Calculated properties

- clean (110) surface of NiAl, reaction Hf(NMe2)4 → C8H23HfN4* + H* (by C-H scission; Hf(NMe2)4 = tetrakis(dimethylamido)hafnium) at a full inhibitor layer of aniline (bound by aniline → C6H6N* + ½ H2; 4.3 per nm²), 0.92 nm² surface unit cell, gas-phase pressure of 10 Pa: transition-state theory on r2SCAN+rVV10 (remark: not checked against measurements; a higher saddle may lie on the way; an unconfirmed saddle; the inhibitors move aside, over an unknown barrier; with estimated vibrations) Arrhenius activation energy of the reaction from the adsorbed state at 250 °C 2.94 eV, log₁₀ of the Arrhenius prefactor for the surface reaction starting from the adsorbed state, in s⁻¹, at 250 °C 8.6, log k (base 10, k in s⁻¹) for the surface reaction from the adsorbed state at 250 °C -19.7, base-10 logarithm of the reverse rate coefficient in s⁻¹ at 250 °C -4.2, log10 of the reaction probability per impingement at T = 250 °C -32.5
- CuO(acac)* dissociation to Cu(acac)* + O* on the (111) surface of copper, acac: acetylacetonate: r2SCAN+rVV10//rev-vdW-DF2 (remark: this method puts whole depositions too far uphill) reaction energy for separately adsorbed reactants and products 0.27 eV
- tetragonal (P42/nmc) ZrO2 with Ti on 12.5% of the cation sites, clamped to the polar phase's (111) plane at 0% biaxial strain, in its own lowest orientation, one quasi-random Zr28Ti4O64 cell: r2SCAN+rVV10 (remark: the tetragonal cell is distorted, and is tetragonal only on average) average dynamical charge of Ti, Born (transverse) 5.30 e, average dynamical charge of Zr, Born (transverse) 5.47 e, average dynamical charge of O, Born (transverse) -2.72 e
- glassy AlF3, reaction Al(CH3)2* + F* + CH4(g) → Al(CH3)3* + HF(g) at a top Al atom (originally bonded to 5 F), lateral cell area of 1.39 nm²: r2SCAN+rVV10 (remark: not checked against measurements; a state may be metastable; one site of one small amorphous model) reaction energy of the ligand's uptake 3.01 eV
- amorphous In-Ga-O with In:Ga = 3:1, Ga atom (bonded to 5 O; 2.86 Å from the defect) at interstitial H (charge +1; as a hydroxyl; nearest metals In at 2.8 Å, Ga at 2.9 Å, In at 2.9 Å, In at 3.1 Å and In at 3.1 Å): DFT-r2SCAN (remark: such values missed their lab check; a learned potential made the glass; includes a lasting rearrangement of the glass) ⁷¹Ga QCC (C_Q) 7.4 MHz, EFG asymmetry parameter η 0.60
- C3H3N2⁻ binding to [Bi(H2O)8]³⁺ in water to give [Bi(C3H4N2)(OH)(H2O)4]²⁺ with release of 3 H2O, ligand, in any protonation state: pyrazole: ωB97M-V/SMD//B3LYP-D4 with 12 explicit outer waters plus a DLPNO-CCSD(T) correction found without them (remark: the same calculation in ωB97M-V/SMD missed its lab check; the method's mean absolute error on like measurements is 2.3 log units) binding constant expressed as log10 K at 25 °C 15.8
- (111) face of bare iridium, ordered monolayer of the phosphonic acid C8H19O3P (R-PO(OH)2 → RPO3H* + ½ H2, R = octyl), coverage 3.93 molecules nm⁻², 1 per surface cell: optB88-vdW on rev-vdW-DF2 geometries (remark: not checked against measurements; a thicker slab probably binds a little more strongly) monolayer formation energy per molecule from the uncoated substrate and the vapor (negative values favorable) -2.26 eV
- thermal ALD of NiSi on Ni/Si-terminated NiSi(111) from Ni(iPr-dad)2, then SiH4, then H2, doses: 10 Pa for 2 s then 100 Pa for 10 s then 100 Pa for 10 s, with 5 s purges, iPr-dad: 1,4-diisopropyl-1,4-diazabutadiene: a mean-field microkinetic model on r2SCAN+rVV10//rev-vdW-DF2 (worse than guessing on published processes) (remark: this model missed its lab check; growth from the precursor alone may be false; the model has no sink for the precursor's carbon, so any that stays limits growth; no growth of NiSi, with solid Si3N4 favoured; that may be false, as this functional puts deposition too far uphill) net areal density of Ni atoms added per cycle at 200 °C 0.00 atoms/nm², net areal density of Si atoms added per cycle at 200 °C 0.00 atoms/nm²